Task: estimate the DFT-HSE06 result for an O vacancy with 2 neighboring O replaced by 2 N, near the a-HfO$_2$/a-In$_2$O$_3$ interface (0.0 Å into the amorphous HfO2 from interface 1) (remark: one site in one model; one charge is only metastable; involves a charge at which two N have bonded as N2 or its anion; the defect moves or rebonds away from this site; includes a wider rearrangement of the stack; an unsure charge correction; its depth differs with its charge; this method missed its lab check).
Answer: trap energy E$_T$ − E$_V$ for the +5/+3 transition, with respect to the a-In$_2$O$_3$ valence band 2.09 eV

Task: estimate the optB88-vdW//rev-vdW-DF2 result for HCOOH* dissociation to COOH* + H* on CH$_2$CHCHCH$_2$/Ru(0001) with 2.0 CH$_2$CHCHCH$_2$ species/nm² (1.02 nm² cell) (remark: the same calculation in rev-vdW-DF2 missed its lab check on clean surfaces' barriers).
Answer: forward barrier E$_a$,fwd, referenced to the adsorbed reactant 0.38 eV, activation barrier for the back reaction starting from separately adsorbed products 1.16 eV and ΔE$_a$,app (covered − clean), with gas-phase reference states -0.05 eV